DFT results

Tb-Al compound Tb3Al (Pm-3m, #221), +1% uniaxial strain along [111] | SevenNet-0 (machine-learned potential) | strain energy per atom 0.285 meV/atom | σ_uniaxial (tensile > 0) 0.333 GPa
Co7Ge3Si3Ti4 (R3m, #160), -2% biaxial strain in the (0001) plane | DFT (PBEsol) | strain energy per atom 13.92 meV/atom | mean in-plane stress σ∥ (positive = tensile) -9.272 GPa
GePt4Si3 (Pm, #6), +1% uniaxial strain along [010] | MACE-MPA-0 (machine-learned potential) | strain energy per atom 0.591 meV/atom | σ_uniaxial (tensile > 0) 1.209 GPa
ZnMn2Te4 (zinc manganese telluride) (Fd-3m, #227), +1.5% biaxial strain in the (111) plane | CHGNet 0.3.0 (machine-learned potential) | strain energy per atom 0.911 meV/atom | mean in-plane stress σ∥ (positive = tensile) 0.324 GPa
S3Sb2 (C2/m, #12), -4.5% uniaxial strain along [100] | revPBE+D3(BJ) | strain energy per atom 6.997 meV/atom | σ_uniaxial (tensile > 0) -2.347 GPa
Ca3WO6 (calcium tungsten oxide) (R-3, #148), +2% biaxial strain in the (0001) plane | CHGNet 0.3.0 (machine-learned potential) | strain energy per atom 4.466 meV/atom | mean in-plane stress σ∥ (positive = tensile) 2.499 GPa
ClOTi (Pmmn, #59), -3% biaxial strain in the (001) plane | r2SCAN+D3(BJ) (remark: doubtful) | strain energy per atom 16.62 meV/atom
CaCu5-type Cu5Y, -1% biaxial strain in the (0001) plane | optB88-vdW | strain energy per atom 1.907 meV/atom | mean in-plane stress σ∥ (positive = tensile) -1.944 GPa
BaCaTi2O6 (Fm-3m), +3% biaxial strain in the (110) plane | PET-OMAD-S (machine-learned potential) | strain energy per atom 22.67 meV/atom | mean in-plane stress σ∥ (positive = tensile) 9.659 GPa
GeMgN2 (R-3m, #166), +2% biaxial strain in the (0001) plane, other dimensions held | vdW-DF-C09 | strain energy per atom 12.53 meV/atom | mean in-plane stress σ∥ (positive = tensile) 9.716 GPa
La-Pt-In compound LaPt4In (F-43m, #216), +1% biaxial strain in the (001) plane, other dimensions held | MACE-MPA-0 (machine-learned potential) | strain energy per atom 3.657 meV/atom | mean in-plane stress σ∥ (positive = tensile) 2.938 GPa
GeO6Si2 (C222, #21), +2% uniaxial strain along [100], other dimensions held | rigid-ion Morse (force field) | strain energy per atom 3.437 meV/atom | σ_uniaxial (tensile > 0) 3.673 GPa
MoW3Se8, sheet, +1% biaxial strain in its plane | DFT (PBEsol) | strain energy per atom 2.675 meV/atom | avg. in-plane σ2D (tension > 0) 1.436 N/m
Ru-Pt-Ni compound Ru2PtNi (P4mm, #99), +2.4% biaxial strain in the (001) plane, other dimensions held | MACE-MPA-0 (machine-learned potential) | strain energy per atom 24.70 meV/atom | mean in-plane stress σ∥ (positive = tensile) 11.24 GPa
AsClLaRb (R3m, #160), +1% biaxial strain in the (0001) plane, other dimensions held | SevenNet-0 (machine-learned potential) | strain energy per atom 1.783 meV/atom | mean in-plane stress σ∥ (positive = tensile) 0.744 GPa
AgAlTe2 (silver aluminum telluride) (P-3m1, #164), +1.5% biaxial strain in the (0001) plane | PET-OMat-S (machine-learned potential) | strain energy per atom 2.466 meV/atom | mean in-plane stress σ∥ (positive = tensile) 1.034 GPa
4H-Ge (P6_3/mmc, #194), +2% biaxial strain in the (0001) plane | DFT (PBEsol) | strain energy per atom 8.737 meV/atom | mean in-plane stress σ∥ (positive = tensile) 2.991 GPa
W2MoSi6 (C222), +1.6% biaxial strain in the (001) plane | DFT (PBE) | strain energy per atom 8.206 meV/atom | mean in-plane stress σ∥ (positive = tensile) 5.942 GPa
Bi2S3 (bismuth sulfide) (R-3m, #166), +1.5% biaxial strain in the (0001) plane, other dimensions held | rev-vdW-DF2 | strain energy per atom 3.927 meV/atom | mean in-plane stress σ∥ (positive = tensile) 1.655 GPa
SSeW (P-3m1, #164), -1.5% uniaxial strain along [11-20] | PBE+D3(BJ) | strain energy per atom 2.939 meV/atom | σ_uniaxial (tensile > 0) -3.401 GPa
ZrSi2O6 (C222), -1.2% biaxial strain in the (001) plane | DFT (PBEsol) | strain energy per atom 1.541 meV/atom | mean in-plane stress σ∥ (positive = tensile) -1.152 GPa
Sb2Se5Sn2 (Cm, #8), +1.6% biaxial strain in the (001) plane | PET-OMat-S (machine-learned potential) | strain energy per atom 3.233 meV/atom | mean in-plane stress σ∥ (positive = tensile) 1.071 GPa
anti-CdCl2-type Cs2O, +2% biaxial strain in the (0001) plane | DFT (PBEsol) | strain energy per atom 2.019 meV/atom | mean in-plane stress σ∥ (positive = tensile) 0.504 GPa
WMoO6 (Pmm2), -4.5% biaxial strain in the (001) plane, other dimensions held | SevenNet-0 (machine-learned potential) | strain energy per atom 100.9 meV/atom | mean in-plane stress σ∥ (positive = tensile) -26.31 GPa
HfZrN2 (hafnium zirconium nitride) (P-6m2, #187), +2.4% biaxial strain in the (0001) plane | PET-OMAD-S (machine-learned potential) | strain energy per atom 21.47 meV/atom | mean in-plane stress σ∥ (positive = tensile) 12.11 GPa
Mg3CdZn4O8 (magnesium cadmium zinc oxide) (Pm, #6), -1.5% biaxial strain in the (001) plane | MACE-MPA-0+D3(BJ) (machine-learned potential) | strain energy per atom 3.407 meV/atom | mean in-plane stress σ∥ (positive = tensile) -2.974 GPa
IrHf2NbO8 (Cmm2), -2.4% uniaxial strain along [100] | PET-OMat-S (machine-learned potential) | strain energy per atom 8.814 meV/atom | σ_uniaxial (tensile > 0) -9.577 GPa
Sr-Sn-Bi compound SrSnBi2 (I4/mmm, #139), -0.8% uniaxial strain along [110] | PET-OMAD-S (machine-learned potential) | strain energy per atom 0.329 meV/atom | σ_uniaxial (tensile > 0) -0.438 GPa
B27-BTi, +6.75% shear strain between [001] and [010] | SevenNet-0 (machine-learned potential) | strain energy per atom 18.49 meV/atom | shear stress σs 8.274 GPa
TbYNi4 (F-43m), +2% biaxial strain in the (001) plane, other dimensions held | PET-OMat-S (machine-learned potential) | strain energy per atom 9.448 meV/atom | mean in-plane stress σ∥ (positive = tensile) 4.678 GPa
MoSe3TeW (P3m1, #156), -1.2% biaxial strain in the (0001) plane | PET-OMAD-S+D3(BJ) (machine-learned potential) | strain energy per atom 4.039 meV/atom | mean in-plane stress σ∥ (positive = tensile) -2.770 GPa
TaNbO5 (tantalum niobium oxide) (Pmc2_1, #26), -1.2% biaxial strain in the (010) plane | DFT (PBEsol) | strain energy per atom 1.768 meV/atom | mean in-plane stress σ∥ (positive = tensile) -1.001 GPa